Calculated properties

Within r2SCAN, Fe2 Mn1 Ru1 (P4/mmm) is found to have a rigidity modulus of 86 GPa and a Young's modulus (Y) of 221 GPa.
Within r2SCAN+U, Fe1 Mg1 Mo1 O4 (Imma) is found to have a rigidity modulus of 70 GPa and a Young's modulus (Y) of 185 GPa.
Fe1 Ni2 (Cmcm) was studied in r2SCAN, where its rigidity modulus equals 79 GPa and its Young's modulus (Y) equals 209 GPa.
Within r2SCAN, Mn6Co3Sn7 (R-3m) is found to have a rigidity modulus of 55 GPa and a Young's modulus (Y) of 129 GPa.
Within PBEsol, CsCl-type TiBe is found to have a rigidity modulus of 79.7 GPa and a Young's modulus (Y) of 199 GPa.
Within r2SCAN, Co1 N1 Ti3 (Pm-3m) is found to have a rigidity modulus of 116 GPa and a Young's modulus (Y) of 288 GPa.
La1 Mn2 P2 (I4/mmm) was studied in r2SCAN, where its rigidity modulus equals 40 GPa and its Young's modulus (Y) equals 102 GPa.
Pb1 Se4 Sr3 (I4/mmm) was studied in r2SCAN+rVV10, where its rigidity modulus equals 29 GPa and its Young's modulus (Y) equals 73 GPa.